Calculated properties

TiZrHf2O8 (I-42m) by DFT-PBEsol → lowest optical phonon frequency at Γ (imaginary shown as negative) 65.85 1/cm, one-third of the trace of the high-frequency dielectric tensor 5.586, zero-frequency electronic refractive index (directional average) 2.364, optical anisotropy Δn (ne − no) -0.132
C3H3BrN2O3 (P21/m), (001) plane strained biaxially by -0.5% by rVV10 (remark: doubtful) → mh* (harmonic average over directions) 2.853 m₀
PtSc6Se2 (P-62m) by DFT-PBEsol → lowest optical phonon frequency at Γ (imaginary shown as negative) 60.82 1/cm
Ir2Ti3Hf3 (R32) by DFT-HSE06 → enthalpy of formation -0.51 eV atom⁻¹
Pb2Sn6Se7S (Cm), +2% biaxial strain in the (010) plane, other dimensions held by rev-vdW-DF2 → average electron effective mass 0.23 m₀
C26H18N4Ni (Cmc21), P = 4 GPa by r2SCAN+rVV10 → longest N–X distance (X = first-shell neighbor) 1.392 Å, dilatation ΔV/V -14.04 %
Y3C2 (R-3m), -1.6% biaxial strain in the (11-20) plane by DFT-r2SCAN → near-Fermi-level density of states (DOS, window half-width ≈ 0.2 eV) 0.285 states/eV per atom
Zn3PbTe4 (R3m) by HSEsol → computed lowest direct bandgap 1.795 eV
cubic Laves phase Os2U by DFT-HSE06 → near-Fermi-level density of states (DOS, window half-width ≈ 0.2 eV) 0.779 states/eV per atom, spin polarization ratio near the Fermi energy 51.08 %, largest local spin magnetic moment μ_spin 1.794 μ_B
ZnNiCo2Lu4 (R-3m) by DFT-r2SCAN → average volume per atom 17.9 Å3/atom
Cu2NCl (P-6m2) by rev-vdW-DF2 → average volume per atom 15.8 Å3/atom
AlAu2BSe4 (I-4) by SevenNet-l3i5 (machine-learned potential) → average volume per atom 22.4 Å3/atom
Zr2AlAgO6 (Pmm2) by DFT-r2SCAN → average electron effective mass 0.50 m₀
FrCrS2 (R-3m), spins parallel by BLYP+U → average volume per atom 26.6 Å3/atom
Mo2WSe4Te2 (P3m1) by r2SCAN+D3(BJ) → average volume per atom 22.7 Å3/atom
IrRuSr8O12 (R-3) by DFT-r2SCAN → cell parameter a 9.753 Å, unit-cell parameter c 11.94 Å, density 6.007 g/cm3, mean NN distance 2.232 Å
Co7K4O16 (P21) by DFT-r2SCAN (remark: doubtful: two programs disagree under PBEsol) → magnetic moment per atom 0.41 μB/atom
Hg5Cd2S7 (R3m) by DFT-r2SCAN → computed bandgap energy 0.16 eV
SnHgNa2S2Te2 (Fmm2), +1.5% [001] uniaxial strain by DFT-r2SCAN → computed lowest direct bandgap 0.484 eV
TaAlPb2O6 (P4/mmm), in the unit cell of Pb2FeTaO6 by evGW@r2SCAN → computed bandgap energy 3.38 eV
C40 molybdenum disilicide, -1% [11-20] uniaxial strain by DFT-HSE06 → computed bandgap energy 0.52 eV
Zr2TiS5Se (Cm), (001) plane strained biaxially by -2.25% by PET-OMAD-S+D3(BJ) (machine-learned potential) → strain energy Es 6.285 meV per atom, mean biaxial stress (tension positive) -2.393 GPa
Ta4Os2NiPdSn4 (I-4), +3% biaxial strain in the (001) plane, other dimensions held by DFT-HSE06 → mean NN distance 2.653 Å, d_min(Pd–first shell) 2.717 Å, longest Pd–X distance (X = first-shell neighbor) 2.768 Å
AlMnLa2O6 (R-3) by DFT-PBEsol → average volume per atom 11.3 Å3/atom